Mn-for-Si substitutional defect at the coincidence heterointerface between C54 TiSi2(001) and Ti-terminated TiN(111) (one solute atom per 1.38 nm², matched at 7:19 surface cells, rotated by 4.2°, TiN strained by -3.1% and -3.6%, with a the shortest axis and c the longest) was studied in r2SCAN meta-GGA (remark: not checked against measurements; an idealized interface, with no sites tried inside the TiN; may depend strongly on the coverage; the host has moments that may be an artifact; the interface was relaxed in a higher electronic state; the conductor would break within itself first), where its free-surface segregation energy from a substitutional site in bulk TiSi2 (negative if bound) (solute on the TiN fracture surface) equals -0.49 eV.